Computed values

LiMgGa3SiTe2Se6 (P1, No. 1) was studied in r2SCAN+rVV10, where its net magnetization equals 0.0 μB/atom.

Within r2SCAN, the (213) facet of dysprosium vanadium oxide (DyVO4) (I4_1/a, No. 88) is found to have a surface energy σ of 1.1 J/m².

Fe6SiSb3 (P6_3/m, No. 176) was studied in r2SCAN, where its net magnetization equals 1.6 μB/atom.

The (110) facet of calcium copper germanide (CaCuGe3) (Pm-3n, No. 223) was studied in r2SCAN, where its surface energy σ equals 0.4 J/m².